1. amorphous SiO2 with 4.1 OH/nm², reaction RuCpEt(CO)2 → Ru(C5H5)Et(CO)* + CO (RuCpEt(CO)2 = dicarbonyl(cyclopentadienyl)(ethyl)ruthenium) at a full inhibitor layer of acetic acid (bound by AcOH + OH* → C2H3O2* + H2O; 3.4 per nm²), lateral cell area: 1.45 nm²: r2SCAN+rVV10 (remark: not checked against measurements; an unconfirmed saddle; one patch of a glass that a learned potential made; the slab has a lower form) apparent activation energy relative to the separated reactants 1.73 eV, Ea from the adsorbed state 2.46 eV, shift of the transition-state energy by the inhibitor, inhibited less uninhibited surface, each at its best site 0.38 eV